Computed values

Calculations on montebrasite (LiAl(PO4)(OH)) with HSE06+D3 yield a theoretical band gap E_g of 8.2 eV.

Calculations on vanadium oxymonochloride (space group Pmmn) (using the Hubbard-U-corrected r2SCAN-rVV10 structure) with r2SCANh yield a theoretical band gap E_g of 2.3 eV. In the lab, it shows a band gap of 2.0 eV.

With HSE06, corrected for spin-orbit coupling, we obtain for Cs2Sb (space group Pnma) (remark: it relaxed far from the starting structure) a theoretical band gap E_g of 0.5 eV.

With rVV10, we obtain for strontium magnesium tetrafluoride (space group P2_1) a theoretical band gap E_g of 6.4 eV.